When SbGaO2S (space group P4mm) is calculated with MS1, the formation energy is -1.16 eV/atom.
We ran SCAN on NiAg3 (space group P63/mmc) (remark: doubtful: it includes the strain energy of another functional's geometry) and found that its formation energy is 0.23 eV/atom.
When Y4AlP5 (space group I4/m) is calculated with r2SCAN, the formation energy is -1.48 eV/atom.
When BeZn2Se2Te (space group P3m1) is calculated with SevenNet-l3i5 (machine-learned potential), the formation energy is -0.61 eV/atom.
When CoNi5 (space group Cmmm) is calculated with BEEF-vdW (remark: doubtful: it includes the strain energy of another functional's geometry), the formation energy is 0.03 eV/atom.
We ran r2SCAN on Rb2CaMgSb2 (space group P-4m2) and found that its formation energy is -0.86 eV/atom.
When Pd3NiAu2 (space group P4/mmm) (ferromagnetically ordered) is calculated with LDA (remark: doubtful: it includes the strain energy of another functional's geometry), the formation energy is -0.01 eV/atom.
When HgZn4S2Te3 (space group Cm) is calculated with PET-OMAD-S (machine-learned potential), the formation energy is -0.45 eV/atom.
When Sc3CoAg2 (space group Cmmm) is calculated with PET-OMat-S (machine-learned potential), the formation energy is -0.29 eV/atom.
We ran MACE-MPA-0 (machine-learned potential) on Ni6SiSb (space group P4/mmm) and found that its formation energy is -0.29 eV/atom.
When CdMg3S3Se (space group Pmm2) is calculated with PET-OMAD-S (machine-learned potential), the formation energy is -1.17 eV/atom.
When CaLa2GeO6 (space group R-3) is calculated with MACE-MPA-0 (machine-learned potential), the formation energy is -3.01 eV/atom.
We ran r2SCAN on TaNiAgAl (space group F-43m) and found that its formation energy is 0.06 eV/atom.
When Ga4N2AsSb (space group Pmm2) is calculated with TM (remark: doubtful: the cell isn't fully relaxed), the formation energy is -0.01 eV/atom.
We ran MACE-MPA-0 (machine-learned potential) on Ta3WAs4 (space group P-1) and found that its formation energy is -0.35 eV/atom.
When Zr4Pd3Au (space group Pm) is calculated with MS-PBEl (remark: doubtful: it includes the strain energy of another functional's geometry), the formation energy is -0.71 eV/atom.
We ran LDA on Al2SnI6 (space group R3) (remark: doubtful: it includes the strain energy of another functional's geometry) and found that its formation energy is -0.84 eV/atom.
We ran SCAN+rVV10 on Sr4AuAg3 (space group Pmm2) (remark: doubtful: it includes the strain energy of another functional's geometry) and found that its formation energy is -0.47 eV/atom.
We ran HSE06 on Al5N2P2Sb (space group I-4m2) (remark: doubtful: it includes the strain energy of another functional's geometry) and found that its formation energy is -0.57 eV/atom.
When Hf2WSe3Te3 (space group P3m1) is calculated with vdW-DF3-opt1, the formation energy is -0.75 eV/atom.
When Ag2HgSiSeTe3 (space group P1) is calculated with r2SCAN (remark: doubtful: it includes the strain energy of another functional's geometry), the formation energy is -0.11 eV/atom.
When chalcopyrite BeCN2 (space group I-42d) is calculated with LDA, the formation energy is -0.79 eV/atom.
When NbTa (space group Cmmm) is calculated with PBEsol, the formation energy is 0.00 eV/atom.
When TiV2Ge2 (space group P4/mbm) is calculated with PET-MAD-S 1.6 (machine-learned potential), the formation energy is -0.40 eV/atom.